Relaxed structures from a DFT study of the reaction Si-H* + WF6 → Si-WF5* + HF (ligand exchange on a hydrogen-ended surface) on 4H-SiC(0001), with one H on each top Si atom

They can include metastable forms, forms that only their symmetry keeps from distorting, and reference structures, such as a clean host or a free molecule. Many lattices were held, and may come from another functional. Learned potentials proposed many of the starting structures, and made any amorphous part.

A slab (48 C, 6 F, 24 H, 48 Si and 1 W atoms), relaxed in r2SCAN+rVV10 with the first 36 atoms held:
127
Lattice="10.6518 0 0 -5.3259 9.2248 0 0 0 27.5" pbc="T T F"
H 0 0 6
H 5.326 0 6
H 2.663 1.537 6
H 7.989 1.537 6
H 0 3.075 6
H 5.326 3.075 6
H -2.663 4.612 6
H 2.663 4.612 6
H 0 6.15 6
H 5.326 6.15 6
H -2.663 7.687 6
H 2.663 7.687 6
C 0 0 7.098
C 5.326 0 7.098
C 2.663 1.537 7.098
C 7.989 1.537 7.098
C 0 3.075 7.098
C 5.326 3.075 7.098
C -2.663 4.612 7.098
C 2.663 4.612 7.098
C 0 6.15 7.098
C 5.326 6.15 7.098
C -2.663 7.687 7.098
C 2.663 7.687 7.098
Si 3.551 0 7.729
Si 8.877 0 7.729
Si 0.888 1.537 7.729
Si 6.214 1.537 7.729
Si -1.775 3.075 7.729
Si 3.551 3.075 7.729
Si 0.888 4.612 7.729
Si 6.213 4.612 7.729
Si -1.775 6.15 7.729
Si 3.551 6.15 7.729
Si -4.438 7.687 7.729
Si 0.888 7.687 7.729
C 3.551 0 9.615
C 8.877 0 9.615
C 0.888 1.537 9.615
C 6.213 1.537 9.615
C -1.775 3.075 9.615
C 3.551 3.075 9.615
C 0.888 4.612 9.615
C 6.214 4.612 9.615
C -1.775 6.15 9.615
C 3.551 6.15 9.615
C -4.438 7.687 9.615
C 0.888 7.687 9.615
Si 0 0 10.244
Si 5.326 0 10.244
Si 2.663 1.537 10.244
Si 7.989 1.537 10.244
Si 0 3.075 10.244
Si 5.326 3.075 10.244
Si -2.663 4.612 10.244
Si 2.663 4.612 10.244
Si 0 6.15 10.244
Si 5.326 6.15 10.244
Si -2.663 7.687 10.244
Si 2.663 7.687 10.243
C 0 0 12.126
C 5.326 0 12.126
C 2.663 1.537 12.126
C 7.989 1.537 12.126
C 0 3.075 12.126
C 5.326 3.074 12.126
C -2.663 4.612 12.126
C 2.663 4.612 12.126
C 0 6.15 12.126
C 5.326 6.15 12.126
C -2.663 7.687 12.126
C 2.663 7.687 12.126
Si 1.775 0 12.761
Si 7.101 0 12.761
Si -0.888 1.538 12.761
Si 4.438 1.537 12.761
Si 1.775 3.075 12.761
Si 7.101 3.074 12.761
Si -0.887 4.612 12.762
Si 4.438 4.611 12.759
Si -3.55 6.15 12.76
Si 1.775 6.15 12.761
Si -0.888 7.687 12.762
Si 4.438 7.688 12.759
C 1.775 0 14.652
C 7.101 -0.001 14.653
C -0.888 1.537 14.651
C 4.438 1.537 14.652
C 1.775 3.075 14.653
C 7.101 3.074 14.653
C -0.888 4.612 14.654
C 4.438 4.612 14.65
C -3.551 6.149 14.651
C 1.775 6.15 14.652
C -0.888 7.687 14.654
C 4.438 7.688 14.651
Si -0.001 0 15.27
Si 5.326 0 15.272
Si 2.663 1.537 15.27
Si 7.989 1.537 15.27
Si -0.001 3.074 15.272
Si 5.326 3.074 15.27
Si -2.664 4.612 15.271
Si 2.664 4.613 15.269
Si 0 6.149 15.271
Si 5.325 6.15 15.263
Si -2.665 7.687 15.269
Si 2.663 7.687 15.27
H 5.324 6.15 16.749
H -0.001 0.005 16.759
H 5.327 0.001 16.762
H 2.664 1.537 16.759
H 7.99 1.537 16.76
H -0.002 3.072 16.762
H 5.324 3.073 16.76
H 2.667 4.614 16.761
H 7.988 4.612 16.762
H 0.001 6.149 16.761
H -2.667 7.687 16.76
H 2.664 7.689 16.761
F 4.906 7.509 18.944
F 5.743 5.016 18.975
F 3.563 5.698 20.209
W 5.31 6.273 20.247
F -3.596 6.852 20.241
F 4.896 7.507 21.546
F 5.695 5.054 21.569

A slab (48 C, 6 F, 24 H, 48 Si and 1 W atoms), relaxed in r2SCAN+rVV10 with the first 36 atoms held:
127
Lattice="10.6518 0 0 -5.3259 9.2248 0 0 0 27.5" pbc="T T F"
H 0 0 6
H 5.326 0 6
H 2.663 1.537 6
H 7.989 1.537 6
H 0 3.075 6
H 5.326 3.075 6
H -2.663 4.612 6
H 2.663 4.612 6
H 0 6.15 6
H 5.326 6.15 6
H -2.663 7.687 6
H 2.663 7.687 6
C 0 0 7.098
C 5.326 0 7.098
C 2.663 1.537 7.098
C 7.989 1.537 7.098
C 0 3.075 7.098
C 5.326 3.075 7.098
C -2.663 4.612 7.098
C 2.663 4.612 7.098
C 0 6.15 7.098
C 5.326 6.15 7.098
C -2.663 7.687 7.098
C 2.663 7.687 7.098
Si 3.551 0 7.729
Si 8.877 0 7.729
Si 0.888 1.537 7.729
Si 6.214 1.537 7.729
Si -1.775 3.075 7.729
Si 3.551 3.075 7.729
Si 0.888 4.612 7.729
Si 6.213 4.612 7.729
Si -1.775 6.15 7.729
Si 3.551 6.15 7.729
Si -4.438 7.687 7.729
Si 0.888 7.687 7.729
C 8.875 0.002 9.617
C 0.886 1.534 9.611
C 6.21 1.541 9.615
C -1.778 3.079 9.613
C 3.552 3.076 9.615
C 0.892 4.612 9.614
C 6.212 4.616 9.621
C -1.774 6.148 9.616
C 3.554 6.151 9.62
C 0.893 7.688 9.613
C 6.212 7.684 9.62
C -1.777 9.219 9.612
Si 2.663 1.535 10.232
Si 7.985 1.542 10.24
Si -0.001 3.075 10.231
Si 2.668 4.614 10.249
Si 0.005 6.151 10.239
Si -2.664 7.68 10.247
Si 2.667 7.687 10.249
Si 0 9.223 10.236
Si 5.323 9.221 10.245
Si 5.325 3.081 10.251
Si 7.985 4.616 10.251
Si 5.326 6.15 10.26
C 2.663 1.534 12.104
C 7.984 1.544 12.119
C -0.001 3.074 12.103
C 5.325 3.083 12.14
C 2.67 4.613 12.135
C 7.985 4.618 12.14
C 0.008 6.152 12.115
C -2.665 7.676 12.133
C 2.669 7.688 12.137
C -0.001 9.222 12.11
C 5.323 9.22 12.132
C 5.325 6.15 12.159
Si 7.097 0.005 12.748
Si 4.436 1.533 12.742
Si 9.759 1.544 12.738
Si 1.774 3.068 12.735
Si -0.879 4.615 12.739
Si -3.543 9.223 12.74
Si 7.101 3.079 12.777
Si 4.44 4.618 12.803
Si 1.778 6.149 12.767
Si 7.093 6.147 12.807
Si -0.884 7.685 12.752
Si 4.439 7.682 12.791
C 7.09 0.013 14.623
C 4.429 1.525 14.615
C -0.896 1.55 14.627
C 1.768 3.055 14.606
C -0.864 4.614 14.606
C -0.881 7.683 14.638
C -3.539 9.222 14.623
C 7.102 3.08 14.68
C 4.435 4.613 14.727
C 1.782 6.149 14.662
C 7.094 6.145 14.735
C 4.436 7.697 14.722
Si 0.019 0.035 15.181
Si 5.321 0.002 15.25
Si 2.665 1.539 15.24
Si 0.006 3.082 15.237
Si 7.985 1.532 15.265
Si 5.313 3.037 15.283
Si -2.61 4.603 15.285
Si 2.63 4.579 15.271
Si 0.001 6.145 15.261
Si -2.645 7.699 15.279
Si 2.628 7.712 15.279
Si 5.311 6.158 15.435
H 5.324 0.016 16.738
H 0.157 0.238 16.679
H 2.658 1.541 16.729
H 5.238 2.87 16.75
H 0.011 3.08 16.726
H 2.511 4.433 16.734
H -2.367 4.565 16.737
H -0.024 6.131 16.749
H 2.527 7.81 16.748
H 8.016 1.492 16.754
H -2.602 7.792 16.757
H 5.033 8.653 17.476
F 6.356 4.615 17.649
F 3.358 6.046 17.93
F 4.628 8.089 18.164
W 5.162 5.873 18.314
F -3.898 6.81 18.459
F 4.553 4.281 19.041
F 4.835 6.602 19.989

A slab (48 C, 6 F, 24 H, 48 Si and 1 W atoms), relaxed in r2SCAN+rVV10 with the first 36 atoms held:
127
Lattice="10.6518 0 0 -5.3259 9.2248 0 0 0 27.5" pbc="T T F"
H 0 0 6
H 5.326 0 6
H 2.663 1.537 6
H 7.989 1.537 6
H 0 3.075 6
H 5.326 3.075 6
H -2.663 4.612 6
H 2.663 4.612 6
H 0 6.15 6
H 5.326 6.15 6
H -2.663 7.687 6
H 2.663 7.687 6
C 0 0 7.098
C 5.326 0 7.098
C 2.663 1.537 7.098
C 7.989 1.537 7.098
C 0 3.075 7.098
C 5.326 3.075 7.098
C -2.663 4.612 7.098
C 2.663 4.612 7.098
C 0 6.15 7.098
C 5.326 6.15 7.098
C -2.663 7.687 7.098
C 2.663 7.687 7.098
Si 3.551 0 7.729
Si 8.877 0 7.729
Si 0.888 1.537 7.729
Si 6.214 1.537 7.729
Si -1.775 3.075 7.729
Si 3.551 3.075 7.729
Si 0.888 4.612 7.729
Si 6.213 4.612 7.729
Si -1.775 6.15 7.729
Si 3.551 6.15 7.729
Si -4.438 7.687 7.729
Si 0.888 7.687 7.729
C 3.551 0 9.615
C 8.877 0 9.615
C 0.888 1.537 9.615
C 6.214 1.538 9.615
C -1.775 3.075 9.615
C 3.551 3.075 9.615
C 0.888 4.612 9.616
C 6.214 4.613 9.615
C -1.775 6.15 9.615
C 3.55 6.15 9.615
C -4.438 7.687 9.615
C 0.888 7.688 9.615
Si 0 0 10.244
Si 5.326 0 10.244
Si 2.663 1.538 10.244
Si 7.989 1.537 10.244
Si 0 3.075 10.244
Si 5.326 3.075 10.243
Si -2.663 4.612 10.244
Si 2.663 4.612 10.244
Si 0 6.15 10.244
Si 5.326 6.15 10.244
Si -2.663 7.687 10.244
Si 2.663 7.687 10.244
C 0 0 12.127
C 5.326 0 12.126
C 2.663 1.537 12.126
C 7.989 1.537 12.126
C 0 3.075 12.126
C 5.326 3.075 12.126
C -2.663 4.612 12.127
C 2.663 4.612 12.127
C 5.326 6.15 12.127
C 0.001 6.15 12.126
C -2.662 7.687 12.126
C 2.663 7.687 12.127
Si 1.775 0 12.761
Si 7.101 0 12.761
Si -0.887 1.537 12.762
Si 4.438 1.537 12.761
Si 1.776 3.075 12.761
Si 7.101 3.074 12.76
Si -0.887 4.613 12.76
Si 4.439 4.612 12.761
Si -3.55 6.15 12.761
Si 1.776 6.15 12.762
Si -0.887 7.687 12.761
Si 4.439 7.687 12.761
C 1.775 0 14.653
C 7.101 0.001 14.654
C -0.887 1.538 14.654
C 4.438 1.537 14.653
C 1.776 3.075 14.654
C 7.101 3.075 14.651
C -0.886 4.613 14.651
C 4.439 4.612 14.653
C -3.55 6.15 14.653
C 1.776 6.15 14.654
C -0.887 7.687 14.653
C 4.439 7.688 14.653
Si 0 0 15.272
Si 5.326 0 15.271
Si 2.663 1.538 15.27
Si 7.989 1.539 15.27
Si 0 3.076 15.27
Si 5.326 3.075 15.271
Si -2.662 4.611 15.265
Si 2.663 4.613 15.271
Si 0 6.15 15.272
Si 5.326 6.15 15.269
Si -2.662 7.689 15.269
Si 2.663 7.688 15.271
H 5.326 0 16.761
H 2.664 1.537 16.76
H 7.988 1.541 16.761
H -0.002 3.078 16.761
H 5.326 3.074 16.761
H -2.657 4.605 16.753
H 2.663 4.612 16.762
H 0 6.149 16.761
H 5.324 6.151 16.758
H -2.663 7.692 16.758
H 2.664 7.688 16.761
H -5.325 9.223 16.762
F 6.441 4.722 18.902
F -1.962 6.053 18.902
F 6.424 7.319 19.062
W -3.427 5.962 20.013
F -2.625 4.599 20.952
F 5.766 5.878 21.13
F -2.65 7.198 21.132

A slab (48 C, 6 F, 24 H, 48 Si and 1 W atoms), relaxed in r2SCAN+rVV10 with the first 36 atoms held:
127
Lattice="10.6518 0 0 -5.3259 9.2248 0 0 0 27.5" pbc="T T F"
H 0 0 6
H 5.326 0 6
H 2.663 1.537 6
H 7.989 1.537 6
H 0 3.075 6
H 5.326 3.075 6
H -2.663 4.612 6
H 2.663 4.612 6
H 0 6.15 6
H 5.326 6.15 6
H -2.663 7.687 6
H 2.663 7.687 6
C 0 0 7.098
C 5.326 0 7.098
C 2.663 1.537 7.098
C 7.989 1.537 7.098
C 0 3.075 7.098
C 5.326 3.075 7.098
C -2.663 4.612 7.098
C 2.663 4.612 7.098
C 0 6.15 7.098
C 5.326 6.15 7.098
C -2.663 7.687 7.098
C 2.663 7.687 7.098
Si 3.551 0 7.729
Si 8.877 0 7.729
Si 0.888 1.537 7.729
Si 6.214 1.537 7.729
Si -1.775 3.075 7.729
Si 3.551 3.075 7.729
Si 0.888 4.612 7.729
Si 6.213 4.612 7.729
Si -1.775 6.15 7.729
Si 3.551 6.15 7.729
Si -4.438 7.687 7.729
Si 0.888 7.687 7.729
C 3.551 0 9.615
C 8.877 0 9.615
C 0.888 1.538 9.615
C 6.214 1.537 9.615
C -1.775 3.075 9.615
C 3.551 3.075 9.615
C 0.888 4.612 9.615
C 6.214 4.612 9.615
C -1.775 6.15 9.615
C 3.551 6.15 9.615
C -4.438 7.687 9.615
C 0.888 7.687 9.615
Si 0 0 10.244
Si 5.326 0 10.244
Si 2.663 1.538 10.244
Si 7.989 1.537 10.244
Si 0 3.075 10.244
Si 5.326 3.075 10.243
Si -2.663 4.612 10.244
Si 2.663 4.612 10.244
Si 0 6.15 10.244
Si 5.326 6.15 10.243
Si -2.663 7.688 10.243
Si 2.663 7.687 10.243
C 0 0.001 12.125
C 5.326 0 12.126
C 2.663 1.538 12.126
C 7.989 1.537 12.126
C 0 3.075 12.126
C 5.326 3.075 12.125
C -2.662 4.612 12.125
C 2.663 4.613 12.126
C 0 6.15 12.126
C 5.326 6.15 12.125
C -2.663 7.688 12.125
C 2.663 7.688 12.125
Si 1.776 0 12.76
Si 7.102 0 12.761
Si -0.887 1.538 12.761
Si 4.439 1.538 12.761
Si 1.776 3.075 12.761
Si 7.102 3.075 12.76
Si -0.887 4.613 12.761
Si 4.438 4.612 12.759
Si -3.55 6.15 12.759
Si 1.776 6.15 12.761
Si -0.887 7.688 12.761
Si 4.438 7.688 12.758
C 4.438 7.688 14.649
C 1.776 0 14.651
C 7.102 0 14.653
C -0.887 1.537 14.653
C 4.439 1.538 14.653
C 1.776 3.076 14.653
C 7.102 3.075 14.651
C -0.888 4.613 14.653
C 4.439 4.612 14.65
C -3.55 6.15 14.65
C 1.776 6.15 14.653
C -0.888 7.688 14.653
Si 0.001 0 15.27
Si 5.326 0 15.271
Si 2.663 1.538 15.269
Si 7.989 1.538 15.27
Si 0 3.075 15.27
Si 5.327 3.076 15.27
Si -2.663 4.612 15.27
Si 2.664 4.613 15.27
Si 0 6.15 15.27
Si 5.326 6.151 15.261
Si -2.663 7.688 15.27
Si 2.664 7.687 15.27
H 5.325 6.154 16.748
H 5.326 0 16.761
H 2.663 1.537 16.759
H 7.989 1.539 16.76
H 0 3.075 16.76
H 5.328 3.078 16.759
H 2.667 4.614 16.761
H 7.985 4.611 16.759
H -0.001 6.15 16.76
H -2.666 7.688 16.76
H 2.67 7.686 16.76
H 5.326 9.22 16.76
F 4.866 4.792 19.017
F 7.132 6.084 18.993
F 4.893 7.397 19.141
W 5.669 6.037 20.109
F 6.45 4.68 21.073
F 4.208 5.997 21.224
F -4.183 7.274 21.21

A slab (48 C, 6 F, 24 H, 48 Si and 1 W atoms), relaxed in r2SCAN+rVV10 with the first 36 atoms held:
127
Lattice="10.6518 0 0 -5.3259 9.2248 0 0 0 27.5" pbc="T T F"
H 0 0 6
H 5.326 0 6
H 2.663 1.537 6
H 7.989 1.537 6
H 0 3.075 6
H 5.326 3.075 6
H -2.663 4.612 6
H 2.663 4.612 6
H 0 6.15 6
H 5.326 6.15 6
H -2.663 7.687 6
H 2.663 7.687 6
C 0 0 7.098
C 5.326 0 7.098
C 2.663 1.537 7.098
C 7.989 1.537 7.098
C 0 3.075 7.098
C 5.326 3.075 7.098
C -2.663 4.612 7.098
C 2.663 4.612 7.098
C 0 6.15 7.098
C 5.326 6.15 7.098
C -2.663 7.687 7.098
C 2.663 7.687 7.098
Si 3.551 0 7.729
Si 8.876 0 7.729
Si 0.888 1.537 7.729
Si 6.214 1.537 7.729
Si -1.775 3.075 7.729
Si 3.551 3.075 7.729
Si 0.888 4.612 7.729
Si 6.214 4.612 7.729
Si -1.775 6.15 7.729
Si 3.551 6.15 7.729
Si -4.438 7.687 7.729
Si 0.888 7.687 7.729
C 3.551 0 9.615
C 8.877 0 9.615
C 0.888 1.538 9.615
C 6.214 1.537 9.615
C -1.775 3.075 9.615
C 3.551 3.075 9.615
C 0.888 4.613 9.615
C 6.214 4.612 9.615
C -1.775 6.15 9.615
C 3.551 6.15 9.616
C -4.438 7.687 9.615
C 0.888 7.687 9.615
Si 0 0 10.244
Si 5.326 0 10.244
Si 2.664 1.538 10.244
Si 7.989 1.537 10.243
Si 0 3.075 10.244
Si 5.326 3.075 10.244
Si -2.663 4.613 10.244
Si 2.664 4.612 10.244
Si 0 6.15 10.244
Si 5.327 6.15 10.244
Si -2.662 7.687 10.244
Si 2.663 7.687 10.244
C 0.001 0 12.126
C 5.326 0 12.126
C 2.664 1.538 12.126
C 7.989 1.538 12.125
C 0.001 3.076 12.125
C 5.326 3.075 12.125
C -2.663 4.613 12.126
C 2.664 4.613 12.126
C 5.326 6.15 12.126
C 0.001 6.15 12.126
C -2.662 7.688 12.126
C 2.663 7.687 12.126
Si 1.776 0.001 12.76
Si 7.101 0 12.76
Si -0.887 1.538 12.758
Si 4.439 1.538 12.76
Si 1.776 3.075 12.76
Si 7.101 3.075 12.76
Si -0.887 4.613 12.76
Si 4.439 4.612 12.761
Si 1.776 6.15 12.761
Si -3.55 6.15 12.76
Si -0.887 7.687 12.761
Si 4.438 7.687 12.76
C -0.887 1.539 14.649
C 1.776 0.001 14.651
C 7.102 0.001 14.651
C 4.439 1.537 14.651
C 1.776 3.076 14.652
C 7.101 3.074 14.651
C -0.887 4.612 14.652
C 4.439 4.613 14.653
C -3.55 6.15 14.652
C 1.776 6.15 14.653
C -0.888 7.687 14.653
C 4.438 7.688 14.651
Si 0 0.001 15.264
Si 5.327 0 15.27
Si 2.664 1.539 15.27
Si 7.99 1.537 15.268
Si 0.001 3.074 15.269
Si 5.327 3.075 15.269
Si -2.663 4.612 15.267
Si 2.663 4.613 15.27
Si 0 6.149 15.27
Si 5.327 6.151 15.269
Si -2.663 7.688 15.269
Si 2.663 7.688 15.27
H -0.004 0.007 16.752
H 5.327 0 16.76
H 2.667 1.542 16.758
H 7.994 1.535 16.759
H 0 3.07 16.76
H 5.326 3.075 16.76
H 2.664 4.612 16.76
H 7.989 4.61 16.757
H -0.001 6.149 16.76
H 5.327 6.152 16.759
H -2.665 7.689 16.759
H 2.662 7.691 16.76
F 4.572 7.867 18.969
F -3.84 9.211 18.977
F -3.806 6.613 19.142
W 6.031 7.967 20.086
F 10.536 0.095 21.022
F 5.261 6.727 21.204
F -3.17 8.068 21.212

A slab (48 C, 6 F, 24 H, 48 Si and 1 W atoms), relaxed in r2SCAN+rVV10 with the first 36 atoms held:
127
Lattice="10.6518 0 0 -5.3259 9.2248 0 0 0 27.5" pbc="T T F"
H 0 0 6
H 5.326 0 6
H 2.663 1.537 6
H 7.989 1.537 6
H 0 3.075 6
H 5.326 3.075 6
H -2.663 4.612 6
H 2.663 4.612 6
H 0 6.15 6
H 5.326 6.15 6
H -2.663 7.687 6
H 2.663 7.687 6
C 0 0 7.098
C 5.326 0 7.098
C 2.663 1.537 7.098
C 7.989 1.537 7.098
C 0 3.075 7.098
C 5.326 3.075 7.098
C -2.663 4.612 7.098
C 2.663 4.612 7.098
C 0 6.15 7.098
C 5.326 6.15 7.098
C -2.663 7.687 7.098
C 2.663 7.687 7.098
Si 3.551 0 7.729
Si 8.877 0 7.729
Si 0.888 1.537 7.729
Si 6.214 1.537 7.729
Si -1.775 3.075 7.729
Si 3.551 3.075 7.729
Si 0.888 4.612 7.729
Si 6.213 4.612 7.729
Si -1.775 6.15 7.729
Si 3.551 6.15 7.729
Si -4.438 7.687 7.729
Si 0.888 7.687 7.729
C 3.551 0 9.615
C 8.877 0 9.615
C 0.888 1.538 9.615
C 6.214 1.537 9.615
C -1.775 3.075 9.615
C 3.551 3.075 9.615
C 0.888 4.613 9.615
C 6.214 4.612 9.615
C -1.775 6.15 9.615
C 3.551 6.15 9.615
C -4.438 7.687 9.615
C 0.888 7.688 9.615
Si 0 0 10.243
Si 5.326 0 10.243
Si 2.663 1.538 10.243
Si 7.989 1.537 10.243
Si 0 3.075 10.243
Si 5.326 3.075 10.243
Si -2.663 4.612 10.244
Si 2.663 4.613 10.244
Si 5.326 6.15 10.243
Si 0 6.15 10.243
Si -2.663 7.687 10.243
Si 2.663 7.687 10.243
C 0.001 0 12.125
C 5.326 0 12.125
C 2.663 1.538 12.125
C 7.989 1.538 12.125
C 0.001 3.075 12.125
C 5.326 3.075 12.126
C -2.663 4.613 12.125
C 2.664 4.613 12.125
C 0.001 6.15 12.125
C 5.326 6.15 12.125
C -2.662 7.687 12.125
C 2.663 7.687 12.125
Si 1.776 0 12.759
Si 7.102 0 12.759
Si -0.887 1.537 12.759
Si 4.438 1.537 12.761
Si 1.776 3.075 12.759
Si 7.101 3.075 12.76
Si -0.887 4.613 12.759
Si 4.439 4.613 12.76
Si -3.55 6.15 12.76
Si 1.776 6.15 12.76
Si -0.887 7.688 12.76
Si 4.438 7.687 12.759
C 1.776 0 14.65
C 1.776 3.075 14.65
C 4.439 7.687 14.65
C 7.102 0 14.65
C -0.886 1.537 14.651
C 4.438 1.537 14.653
C 7.101 3.075 14.652
C -0.887 4.613 14.65
C 4.439 4.613 14.651
C -3.55 6.15 14.652
C 1.776 6.15 14.652
C -0.887 7.687 14.651
Si 5.327 0 15.269
Si 2.662 1.538 15.269
Si 7.99 1.537 15.267
Si 0.001 3.076 15.265
Si 5.326 3.075 15.269
Si -2.662 4.612 15.268
Si 2.663 4.613 15.269
Si 0 6.15 15.269
Si 5.326 6.15 15.269
Si -2.663 7.688 15.269
Si 2.664 7.688 15.269
Si -5.324 9.224 15.267
H 5.329 -0.001 16.759
H 2.658 1.54 16.76
H 7.99 1.534 16.756
H 0.005 3.079 16.753
H 5.324 3.076 16.759
H -2.66 4.611 16.759
H 2.661 4.61 16.759
H 0 6.151 16.758
H 5.325 6.151 16.759
H -2.663 7.689 16.759
H 2.666 7.693 16.759
H -5.321 9.217 16.755
F -0.824 1.658 18.894
F 7.547 2.91 19.063
F -0.881 4.256 19.086
W -1.567 2.862 20.071
F 8.399 1.465 21.053
F -0.03 2.818 21.082
F -2.307 4.056 21.259

A slab (48 C, 5 F, 23 H, 48 Si and 1 W atoms), relaxed in r2SCAN+rVV10 with the first 36 atoms held:
125
Lattice="10.6518 0 0 -5.3259 9.2248 0 0 0 27.5" pbc="T T F"
H 0 0 6
H 5.326 0 6
H 2.663 1.537 6
H 7.989 1.537 6
H 0 3.075 6
H 5.326 3.075 6
H -2.663 4.612 6
H 2.663 4.612 6
H 0 6.15 6
H 5.326 6.15 6
H -2.663 7.687 6
H 2.663 7.687 6
C 0 0 7.098
C 5.326 0 7.098
C 2.663 1.537 7.098
C 7.989 1.537 7.098
C 0 3.075 7.098
C 5.326 3.075 7.098
C -2.663 4.612 7.098
C 2.663 4.612 7.098
C 0 6.15 7.098
C 5.326 6.15 7.098
C -2.663 7.687 7.098
C 2.663 7.687 7.098
Si 3.551 0 7.729
Si 8.877 0 7.729
Si 0.888 1.537 7.729
Si 6.214 1.537 7.729
Si -1.775 3.075 7.729
Si 3.551 3.075 7.729
Si 0.888 4.612 7.729
Si 6.213 4.612 7.729
Si -1.775 6.15 7.729
Si 3.551 6.15 7.729
Si -4.438 7.687 7.729
Si 0.888 7.687 7.729
C 8.876 0 9.614
C 0.885 1.535 9.613
C 6.211 1.54 9.614
C -1.778 3.078 9.615
C 3.55 3.075 9.613
C 0.891 4.613 9.614
C 6.212 4.616 9.62
C -1.774 6.149 9.615
C 3.554 6.15 9.62
C 0.892 7.688 9.615
C 6.213 7.686 9.619
C -1.777 9.221 9.614
Si 5.326 0 10.239
Si 2.663 1.536 10.236
Si 7.987 1.539 10.239
Si -0.001 3.076 10.237
Si 5.323 3.079 10.246
Si -2.665 4.617 10.249
Si 2.667 4.613 10.246
Si 0.002 6.15 10.24
Si -2.664 7.682 10.247
Si 2.668 7.688 10.248
Si 5.323 9.222 10.246
Si 5.327 6.152 10.257
C 5.326 0 12.115
C 2.663 1.536 12.11
C 7.986 1.539 12.115
C -0.002 3.076 12.111
C 5.322 3.082 12.131
C -2.667 4.618 12.136
C 2.669 4.613 12.132
C 0.002 6.151 12.117
C -2.665 7.68 12.134
C 2.669 7.687 12.135
C 5.322 9.221 12.13
C 5.327 6.153 12.155
Si 1.777 0.002 12.748
Si -0.891 1.542 12.747
Si 4.436 1.536 12.748
Si 1.773 3.07 12.743
Si 7.1 0.002 12.753
Si 7.1 3.073 12.756
Si -0.885 4.614 12.751
Si 4.441 4.619 12.785
Si 1.774 6.149 12.759
Si 7.098 6.15 12.799
Si -0.884 7.687 12.752
Si 4.44 7.687 12.793
C 1.78 0.005 14.623
C 7.098 0.004 14.636
C -0.894 1.548 14.629
C 4.434 1.532 14.632
C 1.769 3.063 14.62
C 7.099 3.068 14.637
C -0.881 4.613 14.633
C 1.773 6.146 14.645
C -0.879 7.688 14.636
C 4.437 4.615 14.709
C -3.55 6.15 14.734
C 4.439 7.697 14.719
Si 2.662 1.538 15.249
Si 0.018 0.04 15.262
Si 5.326 0.001 15.255
Si 7.989 1.535 15.257
Si 5.33 3.05 15.265
Si 0.001 3.076 15.25
Si -2.642 4.581 15.278
Si 2.633 4.593 15.26
Si -0.003 6.149 15.261
Si -2.642 7.72 15.273
Si 2.634 7.693 15.278
Si 5.32 6.159 15.378
H 5.326 0.006 16.744
H 0.103 0.175 16.731
H 2.66 1.546 16.738
H 7.995 1.53 16.747
H 5.341 2.976 16.744
H 0.01 3.076 16.739
H -2.566 4.445 16.749
H 2.547 4.519 16.732
H -2.576 7.859 16.745
H -0.012 6.148 16.75
H 2.529 7.699 16.755
F 7.075 6.139 17.872
F 4.56 7.842 18
W 5.255 6.149 18.247
F 3.475 5.68 18.352
F 5.471 4.355 18.589
F 5.895 6.926 19.803

A slab (48 C, 5 F, 23 H, 48 Si and 1 W atoms), relaxed in r2SCAN+rVV10 with the first 36 atoms held:
125
Lattice="10.6518 0 0 -5.3259 9.2248 0 0 0 27.5" pbc="T T F"
H 0 0 6
H 5.326 0 6
H 2.663 1.537 6
H 7.989 1.537 6
H 0 3.075 6
H 5.326 3.075 6
H -2.663 4.612 6
H 2.663 4.612 6
H 0 6.15 6
H 5.326 6.15 6
H -2.663 7.687 6
H 2.663 7.687 6
C 0 0 7.098
C 5.326 0 7.098
C 2.663 1.537 7.098
C 7.989 1.537 7.098
C 0 3.075 7.098
C 5.326 3.075 7.098
C -2.663 4.612 7.098
C 2.663 4.612 7.098
C 0 6.15 7.098
C 5.326 6.15 7.098
C -2.663 7.687 7.098
C 2.663 7.687 7.098
Si 3.551 0 7.729
Si 8.877 0 7.729
Si 0.888 1.537 7.729
Si 6.214 1.537 7.729
Si -1.775 3.075 7.729
Si 3.551 3.075 7.729
Si 0.888 4.612 7.729
Si 6.213 4.612 7.729
Si -1.775 6.15 7.729
Si 3.551 6.15 7.729
Si -4.438 7.687 7.729
Si 0.888 7.687 7.729
C 8.877 0.001 9.614
C 0.886 1.534 9.615
C 6.212 1.541 9.615
C -1.777 3.078 9.614
C 3.551 3.074 9.614
C 0.891 4.612 9.614
C 6.211 4.615 9.62
C -1.776 6.15 9.613
C 3.553 6.15 9.619
C 0.891 7.688 9.614
C 6.211 7.685 9.62
C -1.777 9.221 9.614
Si 5.326 0.001 10.238
Si 2.662 1.536 10.239
Si 7.988 1.539 10.239
Si 0 3.074 10.238
Si 5.323 3.079 10.248
Si -2.665 4.617 10.246
Si 2.668 4.611 10.246
Si 0.001 6.15 10.236
Si -2.665 7.683 10.246
Si 2.668 7.689 10.246
Si 5.324 9.221 10.248
Si 5.324 6.15 10.258
C 5.325 0.001 12.113
C 2.662 1.535 12.116
C 7.989 1.54 12.115
C 0 3.074 12.114
C 5.323 3.081 12.136
C -2.666 4.618 12.132
C 2.67 4.611 12.132
C 0.001 6.15 12.109
C -2.666 7.681 12.131
C 2.669 7.689 12.131
C 5.323 9.219 12.135
C 5.322 6.15 12.155
Si 7.099 0.004 12.749
Si 1.774 3.071 12.75
Si -0.884 4.614 12.746
Si 1.773 6.15 12.747
Si -0.883 7.687 12.746
Si 1.777 0 12.756
Si -0.889 1.539 12.752
Si 4.436 1.536 12.752
Si 7.103 3.074 12.756
Si 4.438 4.615 12.797
Si 7.094 6.15 12.785
Si 4.438 7.685 12.796
C 1.782 0.001 14.639
C 7.096 0.01 14.63
C -0.89 1.542 14.635
C 4.436 1.533 14.635
C 1.77 3.066 14.633
C 7.108 3.074 14.638
C -0.878 4.613 14.627
C 1.768 6.15 14.621
C -0.877 7.686 14.626
C 4.434 4.61 14.728
C 7.099 6.15 14.71
C 4.433 7.691 14.726
Si 0.001 6.15 15.249
Si 0.015 0.031 15.277
Si 5.325 0 15.252
Si 2.666 1.539 15.259
Si 7.991 1.536 15.258
Si 5.341 3.044 15.277
Si -0.001 3.075 15.253
Si -2.638 4.595 15.262
Si 2.621 4.61 15.268
Si -2.637 7.704 15.262
Si 2.62 7.691 15.266
Si 5.32 6.152 15.376
H 2.669 1.545 16.748
H 7.993 1.529 16.747
H -0.005 3.08 16.742
H -2.561 4.548 16.738
H 2.46 4.62 16.738
H -0.001 6.151 16.738
H -2.555 7.748 16.738
H 2.455 7.681 16.735
H -0.003 9.219 16.741
H 0.084 0.14 16.752
H 5.413 2.93 16.751
F 4.367 4.625 17.91
F 4.333 7.676 17.92
W 5.349 6.162 18.244
F 6.741 4.981 18.488
F -3.939 7.378 18.472
F 4.316 6.142 19.781
